Simulation summary

According to r²SCAN+rVV10, rubidium selenide (Rb₂Se₅) (P2₁2₁2₁, orthorhombic) has a ρ_calc of 4.29 g/cm^3, a formation energy ΔEcp relative to the most competing phases of -13 meV per atom and a cohesion energy of 2.88 eV/atom.